Crystal	Case	Method	Remark	Result
unsupported (001) nanosheet comprising 6 cationic layers of t-Hf$_{0.5}$Zr$_{0.5}$O$_{2}$ (P42/nmc)	indexed on a 3.6 × 3.6 × 5.2 Å cell, Hf and Zr in alternate planes, at -3% biaxial strain, bare	r2SCAN+rVV10	not checked against measurements	mean nearest-neighbor cation–anion distance in cation layer 1 from the surface (two-face average) 2.026 Å; mean nearest-neighbor cation–anion distance in cation layer 2 from the surface (two-face average) 2.085 Å; mean nearest-neighbor cation–anion distance in cation layer 3 from the surface (two-face average) 2.103 Å
free-standing (100) slab of polar orthorhombic (Pca21) HfO$_{2}$ with 8 cation layers	polar axis c, with 2 × (O replaced by 2 F) on each face per 25 Å² cell	r2SCAN+rVV10	not checked against measurements	mean nearest-neighbor cation–anion distance in cation layer 1 from the surface (two-face average) 2.080 Å; mean nearest-neighbor cation–anion distance in cation layer 2 from the surface (two-face average) 2.133 Å; mean nearest-neighbor cation–anion distance in cation layer 3 from the surface (two-face average) 2.131 Å; mean nearest-neighbor cation–anion distance in cation layer 4 from the surface (two-face average) 2.131 Å
free-standing (100) slab of polar orthorhombic (Pca21) ZrO$_{2}$ with 6 cation layers	polar axis c, with 1 HF taken up on each face per 26 Å² cell	r2SCAN+rVV10	not checked against measurements	mean nearest-neighbor cation–anion distance in cation layer 1 from the surface (two-face average) 2.111 Å; mean nearest-neighbor cation–anion distance in cation layer 2 from the surface (two-face average) 2.141 Å; mean nearest-neighbor cation–anion distance in cation layer 3 from the surface (two-face average) 2.145 Å
free-standing slab model of the anatase (I41/amd) TiO$_{2}$ (112) surface containing 6 cation layers	with 1 × (O replaced by 2 F) on each face per 29 Å² cell	r2SCAN+rVV10	not checked against measurements	mean nearest-neighbor cation–anion distance in cation layer 1 from the surface (two-face average) 1.881 Å; mean nearest-neighbor cation–anion distance in cation layer 2 from the surface (two-face average) 1.940 Å; mean nearest-neighbor cation–anion distance in cation layer 3 from the surface (two-face average) 1.944 Å
freestanding (110)-oriented cubic fluorite CeO$_{2}$ (Fm-3m) film 8 cation layers thick	with 2 × (O added as a peroxide) on each face per 42 Å² cell	r2SCAN+rVV10	not checked against measurements	mean nearest-neighbor cation–anion distance in cation layer 1 from the surface (two-face average) 2.290 Å; mean nearest-neighbor cation–anion distance in cation layer 2 from the surface (two-face average) 2.365 Å; mean nearest-neighbor cation–anion distance in cation layer 3 from the surface (two-face average) 2.348 Å; mean nearest-neighbor cation–anion distance in cation layer 4 from the surface (two-face average) 2.349 Å
a free-standing (01-12) film of 8 cation layers cut from α (corundum, R-3c) Ga2O3	indexed on a 5.0 × 5.0 × 13.4 Å cell, bare	r2SCAN+rVV10	not checked against measurements	mean nearest-neighbor cation–anion distance in cation layer 1 from the surface (two-face average) 1.941 Å; mean nearest-neighbor cation–anion distance in cation layer 2 from the surface (two-face average) 1.994 Å; mean nearest-neighbor cation–anion distance in cation layer 3 from the surface (two-face average) 1.977 Å; mean nearest-neighbor cation–anion distance in cation layer 4 from the surface (two-face average) 1.984 Å
freestanding corundum-type Al$_{2}$O$_{3}$ (α phase, R$\bar{3}$c) nanosheet with (10$\bar{1}$0) faces and a thickness of 12 cation layers	indexed on a 4.8 × 4.8 × 13.0 Å cell, with 6 H2O taken up on each face per 62 Å² cell	r2SCAN+rVV10	not checked against measurements	mean nearest-neighbor cation–anion distance in cation layer 1 from the surface (two-face average) 1.895 Å; mean nearest-neighbor cation–anion distance in cation layer 2 from the surface (two-face average) 1.887 Å; mean nearest-neighbor cation–anion distance in cation layer 3 from the surface (two-face average) 1.899 Å; mean nearest-neighbor cation–anion distance in cation layer 4 from the surface (two-face average) 1.899 Å; mean nearest-neighbor cation–anion distance in cation layer 5 from the surface (two-face average) 1.899 Å; mean nearest-neighbor cation–anion distance in cation layer 6 from the surface (two-face average) 1.898 Å